Calculated properties

According to RPBE//r2SCAN+rVV10, the reaction O(surface) + 1/2 S2(g) → S(surface) + 1/2 O2(g) on initially bare (-111) surface of monoclinic HfO2 with sulfur replacing 0.8 oxygen atoms per square nanometer (in-plane supercell area: 1.31 nm2) (remark: not checked against measurements) has an average reaction energy from zero to this coverage of 1.34 eV.

According to r2SCAN+rVV10, the reaction HCl(g) → HCl(surface, split or whole) on HCl-treated ZnO(10-10) (wurtzite, bare before treatment, 1.5 molecules adsorbed per nm²) (in-plane supercell area: 1.34 nm2) (remark: not checked against measurements) has an average reaction energy from zero to this coverage of -2.34 eV and an incremental reaction energy, averaged from 0.7 per nm² up to this coverage of -2.47 eV.

According to HSE06//r2SCAN+rVV10, the reaction HCl(g) → HCl(surface, split or whole) on hydroxylated α-Al2O3(0001) at 15.3 bridging OH per 100 Å² after adsorbing 2.9 HCl per 100 Å² (in-plane supercell area: 1.37 nm2) (remark: not checked against measurements) has an average reaction energy from zero to this coverage of -0.55 eV and an incremental reaction energy, averaged from 1.5 per nm² up to this coverage of -0.40 eV.

At the rev-vdW-DF2//r2SCAN+rVV10 level, the reaction NH3(g) → N(surface) + 3/2 H2(g) on initially bare Al(110), after adsorbing 13.3 N per nm² (0.90 nm² cell) (remark: r2SCAN+rVV10 missed its lab check; a rebuilt layer, which a real surface needn't reach) shows an average reaction energy from zero to this coverage of -1.35 eV.